DFT results

## Ni3Pd [I4/mmm]
DFT-r2SCAN results
zz component of the Pd electric-field-gradient tensor in its principal axis system: -0.56 ×10²¹ V/m²
electric field gradient asymmetry η at the palladium nucleus: 0.00
magnitude of the Pd quadrupole coupling constant: 8.89 MHz
highest-frequency Pd NQR line: 2.67 MHz

## AgIn4SnSe8 [R3m]
r2SCAN+rVV10 results
width of the hyperbolic frequency range: 0.00 eV
average imaginary part of the interband relative permittivity (800–2500 nm): 1.7

## C16H14ClNO3S [P1]
r2SCAN+rVV10 results
energy above the hull (EAH): 275 meV per atom
atomisation energy per atom: 4.97 eV atom⁻¹
ρ: 1.57 g cm⁻³

## K4Sm3NpS8 [R-3m]
r2SCAN+rVV10 results
electron eff. mass (ab plane): 0.49 m_e
electron effective mass along c: 0.77 m_e

## KGePo3 [P-1]
r2SCAN+rVV10 results
Ge–Po nearest-neighbor distance: 2.67 Å
K–Po nearest-neighbor distance: 3.56 Å

## BiMoO4Cl [C2/m]
DFT-r2SCAN results
electron effective mass for density of states calculations: 2.3 m_e
electron effective density of states (Nc) at room temperature: 8.5e+19 cm⁻³
energy separation between the two lowest conduction bands: 0.33 eV
m_h*: 3.5 m_e
m_dh*: 4.4 m_e
N_v at room temperature: 2.3e+20 cm⁻³

## Sm3BiO7 [Cmcm]
DFT-r2SCAN results
splitting of the top two valence bands: 0.00 eV

## Nb2AsS10 [P21212]
r2SCAN+rVV10 results
average atomic basin volume of niobium from Bader analysis: 12.2 Å^3
average atomic basin volume of arsenic from Bader analysis: 14.4 Å^3
average atomic basin volume of sulfur from Bader analysis: 26.3 Å^3